Calculated properties

When a neutral La vacancy (20-fold site) in LaPtNi2 (space group C2/m) (36-atom cell) is calculated with DFT (PBEsol) (remark: doubtful: it relaxed to a cell whose proportions differ from the given one's by over 8%), the density of states within about 0.4 eV of the Fermi level is 0.902 states/eV per atom, the spin polarisation near the Fermi level is -8.07 %, the net spin moment of the cell is 2.083 μB and the largest spin moment on one atom is 0.162 μB. We ran DFT (r2SCAN) on substitutional Co on the Ir site in BiIrTi6 (space group Pm-3) (1 out of 4) and found that its density of states within about 0.4 eV of the Fermi level is 1.048 states/eV per atom. When MgCu2SiS2TeSe (space group Cm) is calculated with optPBE-vdW, the mean electron mass is 0.18 m_e. We ran optB88-vdW on Cu8Fe (space group I4/mmm) (remark: not the ground state) and found that its net moment is 0.31 μB/atom. When a (11-20) slab of AlCu6 (space group R-3m) (5.2 Å thin film) is calculated with r2SCAN+D3(BJ)-ATM (remark: doubtful), the work function is 4.30 eV. When a (010) slab of InLa2Ge (space group Amm2) (9.2 Å thin film) is calculated with hybrid DFT (HSE06) (remark: doubtful: it includes the strain energy of another functional's geometry), the surface energy is 1.08 J/m2. When a 2D form of ordered GaSe0.5S0.5 (space group R3m) (2L) is calculated with r2SCAN+D3(BJ) (remark: doubtful), the electron affinity is 3.55 eV. We ran r2SCAN+SOC on the (11-20) surface of CuSiAsS (space group R3m) (3.8 Å film) and found that its computed smallest direct gap is 1.468 eV. When Sn2Ag4Se5 (space group R-3m) is calculated with DFT (r2SCAN), the lattice constant a is 4.189 Å, the lattice constant c is 54.87 Å, the density is 6.354 g/cm³, the mean distance to the nearest neighbour is 2.700 Å and the shortest distance between two atoms is 2.549 Å. We ran PET-OMat-S (machine-learned potential) on a (10-10) slab of Co3Fe2Ge (space group P-3m1) (13.8 Å thin film) and found that its surface energy is 2.22 J/m2. When a (10-10) slab of ZnMgSSe (space group P63mc) (3.5 Å thin film) is calculated with DFT (PBEsol), the electron affinity is 3.20 eV. When neutral Te on the Cu site in Co2CuTe4 (space group I41/amd) (28-atom cell, μ_i = μ_i(pure element)) is calculated with DFT (r2SCAN), the defect formation energy is 2.74 eV. We ran HSE06+D3 on Bi3SbSe2Te4 (space group Cm) and found that its lattice constant a is 7.397 Å, its lattice constant b is 4.267 Å, its lattice constant c is 20.43 Å, its density is 7.351 g/cm³, its mean distance to the nearest neighbour is 2.985 Å and its mean distance from Bi to its 6 nearest neighbours is 3.072 Å. When Au2AgPt3Mg6Ba3 (space group Fmm2) is calculated with MACE-MPA-0 (machine-learned potential), the transverse speed of sound in a polycrystal is 1.654 km/s and the elastic Debye temperature is 188.8 K. When Cd8SSe2Te5 (space group Pmm2) is calculated with AK13, the computed widest gap near the Fermi level is 1.673 eV and the computed gap between filled and empty levels is 1.673 eV. When substitutional Zn on the Mn site (site 1 of 2) in Mn3RuS6 (space group R-3) (1 out of 9) is calculated with DFT (PBEsol) (remark: not the ground state), the substitution energy is 1.21 eV. We ran HSE12s on a (110) film of TaNbVW (about 11 Å thick) and found that its computed band gap is 0.00 eV. We ran BLYP on a (110) slab of SrBa2SeO6 (space group Fm-3m) (8.8 Å thin film) and found that its electron affinity is 2.25 eV. When a (10-10) slab of AlAuS2 (space group R-3m) (10.2 Å thin film) is calculated with DFT (r2SCAN), the surface energy is 1.14 J/m2. When substitutional Sn on the Mg site (site 3 of 3) in Ir4NbMg3 (space group P4/mmm) (1 out of 12) is calculated with DFT (r2SCAN), the lattice constant a is 4.401 Å, the lattice constant c is 6.263 Å, the mean distance from the doped site to its 8 nearest neighbours is 2.728 Å and the change in volume per atom is 0.964 %. When a (10-10) slab of Al3CuMg3Ge2 (space group P-62m) (5.8 Å thin film) is calculated with hybrid DFT (HSE06) (remark: doubtful: it includes the strain energy of another functional's geometry), the surface energy is 1.00 J/m2. When substitutional vanadium on the Cd site in chalcopyrite CdSiAs2 (1 out of 8) is calculated with DFT (PBEsol), the computed widest gap near the Fermi level is 0.246 eV and the computed gap between filled and empty levels is 0.000 eV. Experiment gives undoped CdSiAs2 (I-42d) a band gap of 1.6 eV. When substitutional Br on the S site in CdI2-type SiS2 (space group P-3m1) (1 out of 36) is calculated with HSE06+D3(BJ), the computed widest gap near the Fermi level is 2.160 eV and the computed gap between filled and empty levels is 0.000 eV. We ran r2SCAN+SOC on MoHfGe (space group Pnma) and found that its density of states within about 0.4 eV of the Fermi level is 0.411 states/eV per atom.